DFT results

Task: estimate the LAK on r²SCAN geometries result for Si3Ge (P-4m2) with As on 4.17% of the Si sites (1.5×10²¹ cm⁻³) (ordered alloy, periodic array of neutral dopants, site beside 2 Si and 2 Ge, at the undoped r2SCAN lattice, site symmetry mm2, no spin-orbit coupling) (remark: the same calculation in HSE06 missed its lab check; another form is close in energy, and other methods may prefer it; the sampled k-points may miss some valleys).
Answer: optical effective mass for the same electron doping modelled by a uniform neutralising background instead of dopants 0.473 m_e and Drude plasma frequency of the pristine host with the same electron concentration and a uniform compensating background 2.10 eV

Task: estimate the TASK on r²SCAN+rVV10 geometries result for 2H-stacked WSe2 (P63/mmc) in which niobium substitutes for 2% of the tungsten atoms (impurity density 3.2×10²⁰ cm⁻³) (bulk layered crystal, periodic array of neutral dopants, at the undoped r2SCAN+rVV10 lattice, no spin-orbit coupling) (remark: the same calculation in HSE06 missed its lab check).
Answer: optical hole mass with E_F shifted rigidly in the undoped host bands to give the same hole count 0.819 m_e and unscreened ħω_p (undoped host, rigid bands, same hole concentration) 0.737 eV

Q: What does r²SCAN give for SiGe (space group F-43m) doped with In to 1.5×10²¹ cm⁻³ (6.25% substitution of Ge) (ordered alloy, periodic array of neutral dopants, at the undoped r2SCAN lattice, no spin-orbit coupling) (remark: the same calculation in HSE06 missed its lab check)?
A: The optical hole mass with E_F shifted rigidly in the undoped host bands to give the same hole count is 0.347 m_e and the unscreened ħω_p (undoped host, rigid bands, same hole concentration) is 2.41 eV.

Q: What does HSE06 on r²SCAN geometries give for 3C-SiC (space group F-43m) doped with 1.8×10²¹ cm⁻³ Te occupying 3.7% of the C sites (periodic array of neutral dopants, at the undoped r2SCAN lattice, no spin-orbit coupling) (remark: this method missed its lab check)?
A: The optical effective mass for the same electron doping modeled by a rigid Fermi-level shift in the undoped host is 0.413 m_e and the unscreened Drude plasma frequency of the pure host with equivalent rigid-band electron doping is 3.46 eV.

Q: What does HSE06 on r²SCAN+rVV10 geometries give for 2H-stacked WS2 (P63/mmc) in which arsenic substitutes for 1.56% of the sulfur atoms (impurity density 5.7×10²⁰ cm⁻³) (bulk layered crystal, periodic array of neutral dopants, at the undoped r2SCAN+rVV10 lattice, no spin-orbit coupling) (remark: this method missed its lab check)?
A: The optical hole mass with E_F shifted rigidly in the undoped host bands to give the same hole count is 0.715 m_e and the unscreened ħω_p (undoped host, rigid bands, same hole concentration) is 1.05 eV.

Q: What does LAK on r²SCAN geometries give for nitrogen-doped 4H-SiC (P6_3mc) with [N_C] = 3.8×10²⁰ cm⁻³ (0.781% of that sublattice) (periodic array of neutral dopants, site beside 4 Si (hexagonal), at the undoped r2SCAN lattice, site symmetry 3m, no spin-orbit coupling) (remark: the same calculation in HSE06 missed its lab check; another form is close in energy, and other methods may prefer it)?
A: The optical effective mass for the same electron doping modeled by a rigid Fermi-level shift in the undoped host is 0.422 m_e and the unscreened Drude plasma frequency of the pure host with equivalent rigid-band electron doping is 1.11 eV.

Q: What does HSE06 on r²SCAN geometries give for Si3Ge (P-4m2) with In on 12.5% of the Ge sites (1.5×10²¹ cm⁻³) (ordered alloy, periodic array of neutral dopants, at the undoped r2SCAN lattice, no spin-orbit coupling) (remark: this method missed its lab check)?
A: The optical hole mass with E_F shifted rigidly in the undoped host bands to give the same hole count is 0.375 m_e and the unscreened ħω_p (undoped host, rigid bands, same hole concentration) is 2.36 eV.

Q: What does TASK on r²SCAN geometries give for crystalline silicon (Fd-3m) with 7.7×10²⁰ cm⁻³ of antimony impurities occupying 1.56% of the lattice sites (periodic array of neutral dopants, at the undoped r2SCAN lattice, no spin-orbit coupling) (remark: the same calculation in HSE06 missed its lab check)?
A: The optical effective mass for the same electron doping modeled by a rigid Fermi-level shift in the undoped host is 0.349 m_e and the unscreened Drude plasma frequency of the pure host with equivalent rigid-band electron doping is 1.75 eV.

Q: What does LAK on r²SCAN+rVV10 geometries give for 2H-stacked MoTe2 (P63/mmc) in which tantalum substitutes for 3.12% of the molybdenum atoms (impurity density 4.1×10²⁰ cm⁻³) (bulk layered crystal, periodic array of neutral dopants, at the undoped r2SCAN+rVV10 lattice, no spin-orbit coupling) (remark: the same calculation in HSE06 missed its lab check)?
A: The optical hole mass with E_F shifted rigidly in the undoped host bands to give the same hole count is 1.14 m_e and the unscreened ħω_p (undoped host, rigid bands, same hole concentration) is 0.700 eV.

Task: estimate the r²SCAN result for Si3Ge (space group P-4m2) in which Sb replaces 6.25% of the Ge atoms (7.5×10²⁰ cm⁻³) (ordered alloy, periodic array of neutral dopants, at the undoped r2SCAN lattice, no spin-orbit coupling) (remark: the same calculation in HSE06 missed its lab check; the sampled k-points may miss some valleys).
Answer: optical effective mass for the same electron doping modelled by a uniform neutralising background instead of dopants 0.444 m_e and Drude plasma frequency of the pristine host with the same electron concentration and a uniform compensating background 1.53 eV

Q: What does HSE06 on r²SCAN geometries give for Si3Ge (P-4m2) with P on 4.17% of the Si sites (1.5×10²¹ cm⁻³) (ordered alloy, periodic array of neutral dopants, site beside 4 Si, at the undoped r2SCAN lattice, site symmetry -42m, no spin-orbit coupling) (remark: this method missed its lab check; another form is close in energy, and other methods may prefer it; the sampled k-points may miss some valleys)?
A: The optical effective mass for the same electron doping modelled by a uniform neutralising background instead of dopants is 0.438 m_e and the Drude plasma frequency of the pristine host with the same electron concentration and a uniform compensating background is 2.18 eV.

Task: estimate the LAK on r²SCAN geometries result for SiGe (F-43m) with P replacing 3.12% of the Si atoms (7.3×10²⁰ cm⁻³) (ordered alloy, periodic array of neutral dopants, at the undoped r2SCAN lattice, no spin-orbit coupling) (remark: the same calculation in HSE06 missed its lab check).
Answer: optical effective mass for the same electron doping modeled by a rigid Fermi-level shift in the undoped host 0.376 m_e and unscreened Drude plasma frequency of the pure host with equivalent rigid-band electron doping 1.64 eV